Computed values

| formula | space group | functional | magnetization M [μ_B/atom] |
|---|---|---|---|
| sodium yttrium indium sulfide (NaY₂InS₄) | P2/m | HSEsol | 0.00 |
| SrCuN | Pmmm | r²SCAN | 0.00 |
| cesium sodium zirconium oxide (CsNaZrO₃) | Cmcm | r²SCAN+rVV10 | 0.00 |
| magnesium beryllium nitride (MgBe₂N₂) | P3̄m1 | r²SCANh | 0.00 |